{"compound": "SiBr2I2(a) → SiBr2I(a) + I(a) on the Si-terminated (112) face of the tetragonal polymorph of MoSi2", "method": "optB88-vdW//rev-vdW-DF2", "remark": "the same calculation in rev-vdW-DF2 missed its lab check", "saddle-point energy with respect to the gaseous reactant [eV]": -1.45}
{"compound": "5-cation-layer rutile (P42/mnm) TiO2(100) slab in vacuum", "system": "clean slab", "method": "one-shot HSE06 on r²SCAN+rVV10 orbitals and geometries", "remark": "this method missed its lab check; the k-mesh can miss a band edge", "IP (bulk VBM, average of both sides) [eV]": 8.39}
{"compound": "two-atom system of uncharged H and Ti in free space", "system": "lowest-energy electronic solution found, head-on encounter, energy as ECM", "method": "scalar-relativistic r²SCAN", "remark": "not checked against measurements", "classical turning point at 300 eV [Å]": 0.2785, "classical turning point at 1000 eV [Å]": 0.1412, "classical turning point at 3000 eV [Å]": 0.0678}
{"compound": "amorphous SiO2 with 4.1 OH per nm²", "system": "reaction O-H* + BuCN → O-(BuCN·H)* (BuCN = pentanenitrile), 1.45 nm² cell, gas at 10 Pa", "method": "transition-state theory on ωB97M-V//r²SCAN+rVV10", "remark": "r2SCAN+rVV10 missed its lab check on sticking probabilities; a lower path may exist; one patch of a glass that a learned potential made; the product can fall back, so it assumes a further step that takes 1 s; the slab has a lower form", "lg(r_net / s⁻¹) per site, competing pathways excluded, T = 150 °C": -12.0, "lg(r_net / s⁻¹) per site, competing pathways excluded, T = 250 °C": -12.0, "lg(r_net / s⁻¹) per site, competing pathways excluded, T = 350 °C": -12.5, "lg(r_net / s⁻¹) per site, competing pathways excluded, T = 450 °C": -12.8}
{"compound": "amorphous In-Zn oxide (In:Zn = 5:1)", "system": "O atom (neighbours In at 2.09 Å (which has 5 O), In at 2.17 Å (6 O), In at 2.22 Å (5 O); 3.27 Å from the defect) at an O vacancy (charge +1; the missing O was bonded to 3 In; nearest metals In at 2.3 Å, In at 2.4 Å, In at 2.8 Å, In at 3.0 Å and In at 3.2 Å)", "method": "r²SCAN", "remark": "a learned potential made the glass; it may ionize in a larger cell; this form is never the stable one in HSE06", "Ns↑ − Ns↓ in the atom's PAW sphere [electrons]": 0.006, "p-orbital spin population in the atom's PAW sphere [electrons]": 0.047}
{"compound": "reaction Ir(Me-amd)* → Ir* + Me-amd* on Al/Ir-terminated IrAl(110)", "system": "Me-amd: N,N'-dimethylacetamidinate", "method": "r²SCAN+rVV10//rev-vdW-DF2", "remark": "the same calculation in rev-vdW-DF2 missed its lab check", "forward activation barrier from the adsorbed reactant [eV]": 0.36}
{"compound": "the aqueous equilibrium [Mo(NH3)(H2O)5]³⁺ ⇌ [Mo(NH3)(OH)(H2O)4]²⁺ + H⁺", "method": "ωB97M-V/SMD//B3LYP-D4 with 12 explicit outer waters", "remark": "this method missed its lab check; the method's mean absolute error on like measurements is 1.6 log units", "dissociation constant (pKa, 25 °C)": 3.6, "ΔrG⦵(25 °C) [kJ/mol]": 20.3}
{"compound": "gaseous Mo(MeCp)(CO)(NO)⁻", "system": "doublet, anion of: carbonyl(methylcyclopentadienyl)(nitrosyl)molybdenum", "method": "ωB97X-D3(BJ)", "shortest distance from the central molybdenum atom to a ligand carbon atom [Å]": 1.934, "longest Mo–C distance from the central atom to a ligand [Å]": 2.411, "R_Mo–N [Å]": 1.778, "C-Mo-MeCp angle [degrees]": 123, "angle subtended at Mo by C and N [degrees]": 91, "MeCp-Mo-N angle [degrees]": 146}
{"compound": "breaking of the Si-N bond by F⁻(aq) in silicon nitride modeled as the cluster Si(NHSiH3)2(NH2)-NH2", "system": "microsolvated by 3 extra waters, 1 mol/L etchant, associative route", "method": "ωB97M-V/C-PCM//B3LYP-D4", "remark": "this method missed its lab check", "relative Gibbs energy of the pre-reactive complex (25 °C, separated reactants as zero) [kJ/mol]": 33.3, "Gibbs free energy change at 25 °C from the separated reactants to transition state 1 (Si-F bond-forming step) [kJ/mol]": 56.5, "relative Gibbs energy of intermediate 1 (adduct, 25 °C, separated reactants = 0) [kJ/mol]": 44.1, "ΔG(IM2) relative to isolated reactants (adduct, T = 25 °C) [kJ/mol]": 34.5, "Gibbs free energy of TS3 (Si-N bond cleavage) relative to the separated reactants at 25 °C [kJ/mol]": 58.4, "ΔGPC relative to isolated reactants (T = 25 °C) [kJ/mol]": -3.4}
{"compound": "cubic BAs", "space_group": "F-43m", "system": "Ni_B, charge state -1, 2 unpaired electrons, free-carrier scattering neglected, defect concentration 1 × 10²⁰ cm⁻³", "method": "PBEsol (partly with r²SCAN force constants) + T-matrix and Boltzmann transport", "remark": "the same calculation in r2SCAN missed its lab check on dopants that give free carriers; leaves out scattering by the defect's spin or reorientation; from a small supercell, whose images affect the defect strongly; sensitive to a small gap between the defect's levels", "κph at 300 K for a 20 nm phonon-boundary scattering length [W/mK]": 16.7, "κph at 300 K for a 100 nm phonon-boundary scattering length [W/mK]": 38.9, "κph at 300 K for a 1000 nm phonon-boundary scattering length [W/mK]": 61.8}
{"compound": "reaction GeF(OH)3(g) + e⁻ → Ge(OH)3⁺(g) + F⁻(g) + e⁻", "method": "PBE0-D3(BJ)//ωB97X-D3(BJ)", "remark": "not checked against measurements", "Eth (thermochemical, 0 K) [eV]": 9.78}
{"compound": "otherwise H-saturated 4H-SiC(0001)", "system": "reaction SiH3* → SiH3(g) (desorption of a radical) at a surface Si atom, Si-H at a neighbouring site, 0.98 nm² periodic surface cell", "method": "ωB97M-V//r²SCAN+rVV10", "remark": "not checked against measurements", "reaction energy for desorption [eV]": 3.47}
{"compound": "m-Hf0.5Zr0.5O2 (110) slab in vacuum (P21/c, 8 cation layers)", "system": "cations ordered in alternating Hf and Zr planes, 2 H2O per surface, in-plane cell area 38 Å²", "method": "one-shot HSE06 on r²SCAN+rVV10 orbitals and geometries", "remark": "not checked against measurements", "total energy referenced to the bulk monoclinic (P21/c) crystal and isolated H2O molecules at T = 0 K [meV per cation]": 52.6, "E_rel of the parent crystal (reference: bulk monoclinic P21/c) [meV per cation]": 0.1}
{"compound": "beta-Si3N4", "system": "P_Si, net spin moment: 1 μB for charge -2, 0 μB for charge -3", "method": "HSE06", "remark": "it has rearranged away from the named sites; one charge is never the lowest (negative U); such barriers missed their lab check, and real ones can be far lower", "ΔEb for electron capture, q = -2 (classical, from potential energy curves along the configuration coordinate) [eV]": 0.01, "Marcus barrier height for electron trapping at the defect with charge -2 [eV]": 0.01, "hole capture barrier from Marcus theory (initial charge state -3) [eV]": 2.14}
{"compound": "H atom elimination from IrH(CO)3 upon gas-phase electron capture to leave the Ir(CO)3⁻ anion", "method": "CCSD(T)//ωB97X-D3(BJ)", "remark": "not checked against measurements", "Eth (thermochemical, 0 K) [eV]": 0.79}
{"compound": "ScF3 (100) facet at its site of sixfold coordination", "system": "reaction Sc* + 3 F* + HCl(g) → Sc vacancy + ScF2Cl(g) + HF(g) at a top Sc atom (originally bonded to 6 F), periodic surface cell, 1.62 nm² in area", "method": "RPBE//r²SCAN+rVV10", "remark": "r2SCAN+rVV10 missed its lab check on which materials etch; includes a rearrangement of the surface; the vacancy's form may be peculiar to r2SCAN+rVV10", "total reaction energy per atom removed [eV]": 4.33}
{"compound": "vitreous Al2O3", "system": "reaction Al-O + H2 → Al-H + H-O of one molecule with one Al-O bond, in the pre-reaction complex at one representative 1.79 Å Al–O bond, attacked Al coordinated by 5 O, leaving O by 3 Al at 121° and 129° to that bond", "method": "r²SCAN+rVV10", "remark": "a learned potential made the glass", "d(Al–O) between the attacked and leaving atoms [Å]": 1.81, "internuclear distance r between the target aluminum and the molecule's hydrogen atom that attacks it [Å]": 2.73, "attacking hydrogen–transferred hydrogen separation [Å]": 0.75, "distance between the leaving-group oxygen and the transferring hydrogen [Å]": 2.07}
{"compound": "Co(CO)3(NO) on unpassivated TiN(100)", "system": "0.86 intact molecules per nm²", "method": "r²SCAN+rVV10", "remark": "partly dissociated, with a bond stretched by over 18%", "deformation energy of the surface [eV]": 2.30, "deformation energy of the adsorbate [eV]": 3.48, "ΔE_int of the deformed adsorbate and slab [eV]": -8.44, "nonlocal vdW term of the adsorption energy [eV]": -0.60}
{"compound": "the gas-phase dissociation GeH3(SH) → GeH3 + SH", "method": "r²SCAN-D4//ωB97X-D3(BJ)", "remark": "not checked against measurements", "dissociation energy at 0 K [eV]": 3.19}
{"compound": "Mo", "space_group": "Im-3m", "system": "free-standing 1.64 nm diameter [111] nanowire, 37 atoms per repeat", "method": "r²SCAN", "average bond length change upon relaxation from the ideal cut [%]": -1.4, "largest center-to-center distance between atoms across the nanowire [Å]": 15.0}
{"compound": "perovskite BaZrO3", "system": "stress-free, space group I4/mcm, pseudocubic axes a ≤ b ≤ c, single domain at 0 K and fixed strain", "method": "LDA", "static dielectric constant along a": 47.9, "static dielectric constant along b": 48.5, "εc(0)": 44.6}
{"compound": "gaseous BF2(NH3)⁺", "system": "singlet, cation of: amminedifluoroboron", "method": "ωB97X-D3(BJ)", "remark": "a structure keeps a stray imaginary mode", "distance between the central B atom and a coordinating F atom [Å]": 1.291, "R_B–N [Å]": 1.560, "F-B-F bond angle [degrees]": 128, "angle subtended at B by F and N [degrees]": 116}
{"compound": "atomic F adsorbed on θ-TaN(0001), with a full layer of NH in the places of the next N", "system": "coverage 1.12 per nm²", "method": "vdW-DF2", "remark": "an idealized termination; at best metastable, as a reacted form is lower in r2SCAN+rVV10; a bond of the surface opens", "shortest bond from adsorbate F to surface Ta [Å]": 1.97}
{"compound": "amorphous In-Ga-Zn-O (In:Ga:Zn = 1:1:2)", "system": "In atom (bonded to 6 O at 2.04 to 2.38 Å), non-defective cell, melt-quench realization 1", "method": "HSE06 on r²SCAN geometries", "remark": "such values missed their lab check, which had only other elements; a learned potential made the glass; the sign means little, as η is near 1", "¹¹⁵In NMR quadrupolar coupling parameter C_Q [MHz]": -239}
{"compound": "CuAu-ordered GaAlAs2", "system": "S_As, ordered alloy, at the chemical-potential limit that minimizes the defect formation energy, μ_S = -1.84 eV and μ_As = -0.9 eV referenced to the elements", "method": "r²SCAN with HSE06 band edges", "remark": "not checked against measurements", "formation energy (charge +1, Fermi level at VBM) [eV]": -0.33, "formation energy (charge -1, Fermi level at VBM) [eV]": 3.48, "midgap formation energy [eV]": 0.59}
{"compound": "GeAsSe", "space_group": "Pnna", "system": "N_Se, chemical potentials referenced to the elemental phases", "method": "r²SCAN+rVV10 with HSE06 band edges", "remark": "not checked against measurements", "midgap formation energy [eV]": 2.14, "most stable charge state with the Fermi level at midgap [e]": -1}
{"compound": "sinoite (Si2N2O)", "system": "C_N, charge -1, C1 symmetry, atom: the defect's C, with 3 Si as neighbours", "method": "RPBE at r²SCAN's lattice", "Einstein frequency along the stiffest axis (all other atoms fixed) [1/cm]": 1005}
{"compound": "gas-phase ion-pair formation e⁻ + RhCp(NCMe) → RhCp⁻ + MeCN⁺ + e⁻", "system": "NCMe: acetonitrile", "method": "r²SCAN-D4//ωB97X-D3(BJ)", "remark": "not checked against measurements", "Eth (thermochemical, 0 K) [eV]": 12.27}
{"compound": "reaction Ru(CH2CHCH2)2(cod)(g) + 28 H2O(g) → Ru(s) + 14 CO2(g) + 39 H2(g)", "system": "cod: 1,5-cyclooctadiene", "method": "rev-vdW-DF2", "remark": "this method missed its lab check, putting depositions too far uphill", "ΔE_elec of reaction [eV]": 13.17, "ΔG at 200 °C with each gas at 1 bar [eV]": -6.50, "ΔG at 300 °C with each gas at 1 bar [eV]": -9.15, "ΔG at 400 °C with each gas at 1 bar [eV]": -11.91}
{"compound": "gas-phase dissociative ionization e⁻ + AlMe2(tBu) → AlMe2⁺ + tBu + 2 e⁻", "method": "CCSD(T)//ωB97X-D3(BJ)", "remark": "not checked against measurements", "Eth (thermochemical, 0 K) [eV]": 9.19}
{"compound": "the gas-phase dissociation SiMe(NHMe) → Si(NHMe) + CH3", "method": "ωB97M-V//ωB97X-D3(BJ)", "remark": "not checked against measurements", "dissociation energy at 0 K [eV]": 3.19}
{"compound": "rutile SnO2", "space_group": "P42/mnm", "system": "vacancy of O next to a vacancy of O, charge +2, atom: O with 3 Sn at 2.04 to 2.09 Å, 2.8 Å from the defect", "method": "r²SCAN ΔSCF", "remark": "such values missed their lab check", "ΔEB(O 1s) relative to the perfect crystal [eV]": 0.80, "initial-state contribution to the O 1s core-level shift relative to the perfect crystal [eV]": 0.94, "final-state relaxation contribution to the O 1s BE shift from the perfect-lattice value [eV]": -0.14}